compound & symmetry & theory & plasma frequency ω$_{p}$ [eV] & Fermi-surface rms average of v$_{F}$ [×10⁵ m/s] & electrical resistivity times electron MFP [×10⁻¹⁶ Ω m²] & plasma frequency along the direction where it is lowest [eV] & maximum plasma energy ħω_p [eV] & product of resistivity and electron mean free path along the most favourable axis [×10⁻¹⁶ Ω m²] \\
\hline
Sc$_{3}$Pd & Immm & DFT-r2SCAN & 4.03 & 3.44 & 11.2 & 3.75 & 4.51 & 10.1 \\
IrAl$_{2}$ & Cmcm & DFT-r2SCAN & 4.39 & 7.99 & 21.1 & 2.36 & 6.82 & 9.15 \\